Computed values

Crystal, Space group, System, Functional, Remark, ΔEf [eV]
In5GaAlN7, R3m, "neutral Al-on-In antisite (site 3 of 5), 42-atom cell, from the pure elements", DFT (LDA), doubtful: it includes the strain energy of another functional's geometry, -2.46
hexagonal WMoS4, P-6m2, "neutral Mo self-interstitial, -3% biaxial (0001) strain, 24-atom supercell, elemental reference states", DFT-PBE, doubtful: it includes the strain energy of another functional's geometry, 3.37
triclinic Al2AsSb, P1, "neutral Al vacancy (site 5 of 6), 24-atom supercell, referenced to the pure elements", LAK, doubtful: it includes the strain energy of another functional's geometry, 2.94
Ba3SrSi8, R32, "neutral Ba interstitial, 24-atom cell, from the pure elements", PET-OMat-S (machine-learned potential), -, 3.23
orthorhombic VRe2TaO8, Cmmm, "neutral Re vacancy, 24-atom supercell, referenced to the pure elements", DFT-PBE, -, 1.25
trigonal ScInAlN3, P3m1, "neutral Al-on-In antisite, 24-atom supercell, referenced to the pure elements", DFT-PBEsol, -, -2.52
In3GaSe2S2, P3m1, "neutral S vacancy (site 1 of 2), 32-atom cell, from the pure elements", PBE+D3(BJ), -, 2.54
trigonal GeBrI, P3m1, "neutral I vacancy, 27-atom supercell, referenced to the pure elements", DFT (LDA), doubtful: it includes the strain energy of another functional's geometry, 2.87
SnSi7, Pmm2, "neutral Sn vacancy, 32-atom cell, Si-rich", DFT-PBEsol, doubtful: it includes the strain energy of another functional's geometry, 3.28
monoclinic TaW5Mo2, Pm, "neutral W vacancy (next to 1 Mo, 1 Ta and 6 W), 32-atom supercell, referenced to the pure elements", r²SCAN+D3(BJ)-ATM, doubtful: it includes the strain energy of another functional's geometry, 4.27
tetragonal MgGaN, P4/nmm, "neutral H interstitial, 24-atom supercell, referenced to the pure elements", PBE+D3(BJ), doubtful: it includes the strain energy of another functional's geometry, 0.39
rhombohedral HfSn3S8, R-3m, "neutral S vacancy (next to 3 Sn), 24-atom supercell, referenced to the pure elements", MACE-MPA-0 (machine-learned potential), -, 1.19
monoclinic Sn4S5Se3, Pm, "neutral Se-on-Sn antisite (site 3 of 4), 24-atom supercell, referenced to the pure elements", LAK, doubtful: it includes the strain energy of another functional's geometry, 2.41
monoclinic Sc2GaAl3N6, Cm, "neutral Sc vacancy (site 1 of 2), 36-atom supercell, referenced to the pure elements", DFT-PBEsol, -, 10.01
SnGe2Te3, Cm, "neutral Ge vacancy (site 1 of 2), 24-atom cell, from the pure elements", PET-MAD-S 1.6 (machine-learned potential), -, -0.08
RhPtAl2, P4/mmm, "neutral Al-on-Pt antisite, under -2.25% of biaxial strain in the (001) plane, 32-atom cell, from the pure elements", DFT-PBE, doubtful: it includes the strain energy of another functional's geometry, 1.68
orthorhombic IrCoNiSi6, Imm2, "neutral Co self-interstitial, 36-atom supercell, referenced to the pure elements", DFT-PBE, doubtful: it includes the strain energy of another functional's geometry, 0.08
rosiaite-type SrSb2O6, -, "neutral Sb self-interstitial, 27-atom supercell, referenced to the pure elements", DFT-PBE, -, 3.54
hexagonal HfZrN2, P-6m2, "neutral Zr vacancy, 36-atom supercell, referenced to the pure elements", PET-MAD-S 1.6 (machine-learned potential), -, 3.95
trigonal MoSiC2, P3m1, "neutral Mo vacancy (site 2 of 2), 32-atom supercell, referenced to the pure elements", DFT-PBEsol, -, 3.72
orthorhombic Cu2Al3, Immm, "neutral Al vacancy (next to 7 Al and 5 Cu), 35-atom supercell, Al-rich conditions", PET-OMAD-S (machine-learned potential), -, 0.45
GaSb, -, "neutral Sb vacancy, 32-atom supercell, Sb-rich conditions", r²SCAN+rVV10, doubtful: it includes the strain energy of another functional's geometry, 3.61
triclinic Al5PSbAs3, P1, "neutral Al vacancy (next to 2 As and 2 Sb), 30-atom supercell, referenced to the pure elements", SevenNet-0+D3(BJ) (machine-learned potential), -, 1.45
orthorhombic Pb4SSeTe2, Pmm2, "neutral S-on-Te antisite (site 1 of 2), 32-atom supercell, referenced to the pure elements", PET-OMat-S (machine-learned potential), -, -0.20